DFT results

* tetragonal Ga5AlSn in P4/mmm, Pb replacing Sn, 1 in 4: r2SCAN lattice parameter along the a axis 4.059 Å, lattice parameter c 8.449 Å, ⟨dNN⟩ (dopant site, 8-fold coordination) 3.045 Å, lattice volume change on a per-atom basis 1.177 %
* cubic AlN in F-43m, Ag replacing Al, 1 in 27: N12 total spin magnetic moment of the cell 2 μ_B, highest spin moment of any atom 0.338 μ_B
* Ti7As2S2 in Imm2, Cl substituting for S, 1 in 6: r²SCAN+rVV10 density of states within about 0.4 eV of the Fermi energy 0.599 states/eV per atom
* tetragonal Ca2CuAgCoO2S2 in I-4m2: BEEF-vdW (remark: doubtful) highest spin moment of any atom 1.507 μ_B
* orthorhombic La2Rh3AuSb4 in C222, Zr replacing La, 1 in 6: vdW-DF-cx (remark: doubtful: it includes the strain energy of another functional's geometry) substitution energy E_sub 2.76 eV
* tetragonal Ba2Au4In3Sb in P-4m2, neutral Ba monovacancy, 30-atom cell: r²SCAN+SOC density of states within about 0.4 eV of the Fermi energy 0.460 states/eV per atom
* GdRuSi in P4/nmm, (100) surface, 4.2 Å film: r2SCAN (remark: doubtful: it includes the strain energy of another functional's geometry) γ_surf 1.68 J/m2
* tetragonal Cs2ScCl5 in P4/mmm: HSE06 computed widest band gap in the vicinity of the Fermi level 5.069 eV, computed HOMO-LUMO gap 5.069 eV
* triclinic MnAuO3 in P-1, H replacing O (next to 1 Au and 2 Mn), 1 in 18: PBEsol (remark: not the ground state; doubtful: the moment doesn't fit the electron count, so bands are partly filled on this k-mesh) total spin magnetic moment of the cell 21.2 μ_B, highest spin moment of any atom 3.193 μ_B
* Fe2AlGe in Fm-3m, Zn substituting for Fe, 1 in 16: PBEsol lattice parameter along the a axis 5.684 Å, ⟨dNN⟩ (dopant site, 8-fold coordination) 2.562 Å, lattice volume change on a per-atom basis 1.534 %
* cubic NaRaIrH6 in F-43m, neutral Ra monovacancy, 36-atom cell: HSE06 computed widest band gap in the vicinity of the Fermi level 2.984 eV, computed HOMO-LUMO gap 0.062 eV, total spin magnetic moment of the cell 2 μ_B, highest spin moment of any atom 0.403 μ_B
* Cs2CdGeO4 in I-4: PBEsol V/N 19.2 Å^3/atom
* orthorhombic TaRuCoPt in Pmmm, Mn replacing Co, 1 in 8: PBEsol density of states within about 0.4 eV of the Fermi energy 0.768 states/eV per atom, degree of spin polarisation around EF -1.73 %, total spin magnetic moment of the cell 1.81 μ_B, highest spin moment of any atom 2.095 μ_B
* CuInGa4Se8 in P-42m, neutral Ga interstitial, 28-atom cell: optB88-vdW computed widest band gap in the vicinity of the Fermi level 0.534 eV, computed HOMO-LUMO gap 0.000 eV
* rhombohedral ordered YGa1.5Al1.5 in R-3m, neutral Y-on-Al antisite defect, 32-atom cell: PBEsol density of states within about 0.4 eV of the Fermi energy 0.391 states/eV per atom
* CdSb2 in P-3m1: sX-LDA density of states within about 0.2 eV of the Fermi energy 0.387 states/eV per atom
* cubic Nb3Ni in Pm-3n, neutral Nb-on-Ni antisite defect, 32-atom cell: r2SCAN density of states within about 0.4 eV of the Fermi energy 1.014 states/eV per atom
* tetragonal Cu8Al in I4/mmm: PET-OMat-S (machine-learned potential) lowest zone-center optical phonon frequency (negative if imaginary) 139.9 1/cm
* rhombohedral CaHgI2 in R-3m: HSE06 lattice parameter along the a axis 4.519 Å, lattice parameter c 32.81 Å, mass density 4.245 g/cm3, mean nearest-neighbor separation 3.490 Å, minimum nearest-neighbour distance 3.147 Å
* SrCa2Ag9 in C2/m, neutral Ca interstitial, 36-atom cell: HSE06 density of states within about 0.4 eV of the Fermi energy 0.381 states/eV per atom
* tetragonal UMn4P2(001) slab in P4_2/mnm, 7.1 Å film: PBEsol γ_surf 2.80 J/m2
* orthorhombic Rb2CuTaSe4(010) slab in Fddd, 6.9 Å film: optB88-vdW E_vac − E_VBM 4.38 eV
* trigonal SrBeSbH(11-20) slab in P3m1, 16.8 Å film: HSE06 E_vac − E_VBM 4.54 eV
* tetragonal W5As4(110) slab in I4/m, 6.8 Å film: r2SCAN work function 4.10 eV
* LaYAuZn in F-43m, neutral La-on-Au antisite, 32-atom cell: optPBE-vdW density of states within about 0.4 eV of the Fermi energy 1.012 states/eV per atom
* cubic TiMo2Mn in F-43m, vanadium replacing Mn, 1 in 8: PBEsol substitution energy E_sub 0.10 eV
* cubic Ta2Co6B(111) slab in Fm-3m, 16.9 Å film: r2SCAN (remark: doubtful) γ_surf 2.60 J/m2
* trigonal ScGaAlN3 in P3m1, Hf replacing Sc, 1 in 4: r2SCAN lattice parameter along the a axis 3.021 Å, lattice parameter c 7.395 Å, ⟨dNN⟩ (dopant site, 6-fold coordination) 2.192 Å, lattice volume change on a per-atom basis 0.318 %
* orthorhombic RbAu2PSe4(001) slab in I222, 13.1 Å film: TM E_vac − E_VBM 5.32 eV
* stannite-type Cu2CdSiTe4(100) slab, 12.2 Å film: PBEsol γ_surf 0.62 J/m2
* monoclinic Ag4In5(100) slab in C2/m, 15.0 Å film: HSE06 (remark: doubtful) density of states within about 0.2 eV of the Fermi energy 0.358 states/eV per atom
* tetragonal LaRhNiP2(100) slab in P4/nmm, 6.1 Å film: PBEsol+DMFT largest lasting magnetic moment of any d shell in the paramagnetic regime 0.066 μ_B, max. d-shell μ_inst 1.213 μ_B, quasiparticle mass renormalisation 1.109